Simulation summary

Calculations on the Ruddlesden–Popper (RP) compound Ba2HfO4 ((001) epilayer with +2% biaxial strain, sp. gr. I4/mmm) with DD-PBE0 on r2SCAN+rVV10 geometries (remark: not checked against measurements; functionals give different space groups) yield a calculated band gap of 5.4 eV.